Crystal	Case	Method	Remark	¹⁷O quadrupolar coupling constant C_Q [MHz]
melt-quenched amorphous InGaZnO₄ (quench rate 270 K/ps)	O atom (bonded to 2 In, 1 Ga and 1 Zn; 3.48 Å from the defect) at interstitial H (charge +1; as a hydroxyl; nearest metals In at 2.7 Å, Zn at 2.8 Å, In at 2.8 Å, In at 3.1 Å and In at 3.1 Å)	LAK on r²SCAN geometries	such values missed their lab check; a learned potential made the glass; includes a lasting rearrangement of the glass	-2.81